compound; system; method; remark; result
anatase TiO2; (112) film at -0.5% biaxial strain, space group C2/c; r²SCAN+rVV10; not checked against measurements; theoretical E_gap 2.54 eV
tetragonal P42/nmc Hf0.5Zr0.5O2 with Sr substituting 3.12% of the cation sites and charge-compensating vacancies on 1.56% of the O sites; unstressed, disorder represented by a single Zr16Hf15SrO63 quasirandom cell; r²SCAN+rVV10; "not checked against measurements; the tetragonal cell is distorted, and is tetragonal only on average; the atoms moved further after the cell was relaxed, which leaves some stress"; theoretical E_gap (counting any defect levels) 4.52 eV
180° domain wall on (100) in polar orthorhombic (Pca21) ZrO2; with the tetragonal pattern reversed and the polar layers in register, at -1% biaxial strain across the polar axis; HSE06 on r²SCAN+rVV10 geometries; not checked against measurements; "theoretical E_gap (of a single domain, on the supercell's k-mesh) 5.52 eV; theoretical E_gap (with the walls, on the supercell's k-mesh) 5.31 eV; VBM position relative to the single-domain VBM 0.10 eV; CBM relative to the single-domain CBM -0.10 eV"
polar orthorhombic ZrO2 (space group 29) with cation-site Al at 6.25% and compensating O vacancies on 1.56% of the O sublattice; biaxially strained (+1%) (111) film, single Zr30Al2O63 SQS, coherent polarization reversal by exchange of the polar and nonpolar spacer layers; HSE06 on r²SCAN+rVV10 geometries; -; theoretical E_gap (at the transition state) 5.18 eV
α-PbO2-type TiO2 with 4 Ta for Ti and 1 Ti vacancy in 12 formula units; relaxed to zero stress, lowest-energy configuration sampled, SG P1; HSE06 on r²SCAN+rVV10 geometries; "not checked against measurements; the α-PbO2-type cell's phonons weren't tested"; theoretical E_gap 4.42 eV
wz-Al0.83Sc0.17N with a cation-site Lu concentration of 2.08%; unstressed, disorder represented by a single Al39Sc8LuN48 quasirandom cell; DFT-PBEsol; the same calculation in HSE06 missed its lab check; theoretical E_gap (counting any defect levels) 3.73 eV
P21/c HfO2 with 3.12% of the cations replaced by Mn, charge-balanced by O vacancies at 1.56% site concentration; unstressed, disorder represented by a single Hf31MnO63 quasirandom cell; DFT-HSE06; not checked against measurements; theoretical E_gap (counting any defect levels) 4.13 eV
tetragonal Hf0.5Zr0.5O2 in P42/nmc with Y at 3.12% and Gd at 3.12% of the cation sites and O vacancies at 1.56% of the O sites for charge neutrality; unstressed, disorder represented by a single Hf15Zr15YGdO63 quasirandom cell; HSE06 on r²SCAN+rVV10 geometries; "not checked against measurements; 4f levels left out"; theoretical E_gap (counting any defect levels) 5.80 eV
3-layer stack of H-MoTe2 in AbA CaC AcA stacking; stacking sequence read from the bottom up, capital letters denote anions; HSE06 on r²SCAN+rVV10 geometries; not checked against measurements; theoretical E_gap 1.39 eV
wz-Al0.75Sc0.25N with a cation-site La concentration of 8.33%; (0001) epitaxial film, -2% biaxial strain, alloy modeled by one Al32Sc12La4N48 SQS, polarization reversal of 48 formula units along the lowest path found without constraints; HSE06 on r²SCAN+rVV10 geometries; -; theoretical E_gap (at the transition state) 3.74 eV
layered hexagonal (held flat) AlN with In on 25% of the cation sites, with the dopants filling adjacent basal planes in turn; stress-free, Al36In12N48 cell; HSE06 on r²SCAN+rVV10 geometries; this method missed its lab check; theoretical E_gap (counting any defect levels) 3.53 eV
(Y, Cl) co-doped anatase TiO2 (1 Y_Ti + 1 Cl_O in 16 f.u.); min-energy config. found, stress = 0, SG Pm; r²SCAN+rVV10; not checked against measurements; theoretical E_gap 2.60 eV
rutile-based superlattice of TiO2 and HfO2 layered parallel to the (001) plane; 1 and 1 cation planes in turn, stress-free, space group Cmm2; DD-PBE0 on r²SCAN+rVV10 geometries; not checked against measurements; theoretical E_gap 4.25 eV
wz-AlN with a cation-site Cr concentration of 50%; unstressed, disorder represented by a single Al24Cr24N48 quasirandom cell; r²SCAN+rVV10; "the same calculation in HSE06 missed its lab check; an electronic state is unsure; a structure has almost no gap, so the k-mesh may be too coarse"; theoretical E_gap (counting any defect levels) 0.00 eV
P21/c Hf0.5Zr0.5O2 with 3.12% of the cations replaced by Be, charge-balanced by O vacancies at 1.56% site concentration; lattice-matched to the polar phase's (111) plane under +2% biaxial strain, own minimum-energy orientation, cation disorder from a single Zr16Hf15BeO63 SQS; DFT (LDA); not checked against measurements; theoretical E_gap (counting any defect levels) 3.61 eV
polar orthorhombic HfO2 (space group 29) with cation-site Ca at 3.12% and compensating O vacancies on 1.56% of the O sublattice; (111) epitaxial film, +3% biaxial strain, alloy modeled by one Hf31CaO63 SQS; r²SCAN+rVV10; not checked against measurements; theoretical E_gap (counting any defect levels) 4.15 eV
polar orthorhombic HfO2 with Ce substituting for 6.25% of the cations; lattice-matched to the polar phase's (001) plane under 0% biaxial strain, own minimum-energy orientation, cation disorder from a single Hf30Ce2O64 SQS; DFT-PBEsol; not checked against measurements; theoretical E_gap (counting any defect levels) 2.09 eV
B3-type AlN with cation-site occupancies of 8.33% Zn and 4.17% Ta; unstressed, disorder represented by a single Al42Zn4Ta2N48 quasirandom cell; HSE06 on r²SCAN+rVV10 geometries; this method missed its lab check; theoretical E_gap (counting any defect levels) 2.46 eV
polar orthorhombic Hf0.5Zr0.5O2 with Ge substituting for 18.8% of the cations; unstressed, disorder represented by a single Hf13Zr13Ge6O64 quasirandom cell; HSE06 on r²SCAN+rVV10 geometries; "not checked against measurements; the polar phase is strongly distorted"; theoretical E_gap (counting any defect levels) 5.18 eV
tetragonal (P42/nmc) Hf0.5Zr0.5O2 with Ni on 9.38% of the cation sites and compensating vacancies on 4.69% of the O sites; stress-free, one quasi-random Zr15Hf14Ni3O61 cell; DFT (LDA); "not checked against measurements; the tetragonal cell is distorted, and is tetragonal only on average"; theoretical E_gap (counting any defect levels) 0.82 eV
HfO2:Y,F (antipolar Pbca, Y = 12.5% of cations, F = 6.25% of anions); unstressed, disorder represented by a single Hf28Y4O60F4 quasirandom cell; r²SCAN+rVV10; not checked against measurements; theoretical E_gap (counting any defect levels) 4.86 eV
AlN, layered hexagonal, buckling suppressed by constraint, Nd dopant on 8.33% of cation sites; unstressed, disorder represented by a single Al44Nd4N48 quasirandom cell; r²SCAN+rVV10; "the same calculation in HSE06 missed its lab check; 4f levels left out"; theoretical E_gap (counting any defect levels) 2.83 eV
polar orthorhombic (Pca21) HfO2 with Mo on 6.25% of the cation sites and compensating vacancies on 3.12% of the cation sites; stress-free, one quasi-random Hf29Mo2O64 cell, uniform polarization reversal through the tetragonal structure; HSE06 on r²SCAN+rVV10 geometries; the tetragonal structure is distorted; theoretical E_gap (at the transition state) 3.12 eV
tetragonal (P42/nmc) HfO2 with Pb on 3.12% of the cation sites and compensating vacancies on 1.56% of the O sites; stress-free, one quasi-random Hf31PbO63 cell; DFT-r2SCAN; "not checked against measurements; the tetragonal cell is distorted, and is tetragonal only on average"; theoretical E_gap (counting any defect levels) 4.22 eV